Calculated properties

Task: estimate the B3LYP-D4/C-PCM with no outer waters result for aqueous [BiCl4(H2O)2]⁻ (octahedral, singlet).
Answer: shortest bismuth–chlorine bond length 2.634 Å, largest bismuth–chlorine bond distance 2.740 Å, shortest bond distance between bismuth and an aqua ligand 2.670 Å and largest Bi–O$_{w}$ bond distance 2.678 Å